Calculated properties

Task: estimate the scalar-relativistic MP2 result for an isolated neutral La–Re atom pair (CM-frame energies, classical scattering off the repulsive wall of the lowest electronic state found) (remark: not checked against measurements; far from CCSD(T), as second order isn't enough).
Answer: σMT(E = 100 eV) 5.39 Å²

Task: estimate the scalar-relativistic LDA result for an isolated neutral Ta–Pb atom pair (CM-frame energies, classical scattering off the repulsive wall of the lowest electronic state found) (remark: not checked against measurements).
Answer: σMT(E = 100 eV) 5.88 Å², σMT(E = 300 eV) 3.86 Å², σMT(E = 1000 eV) 2.27 Å² and σMT(E = 3000 eV) 1.33 Å²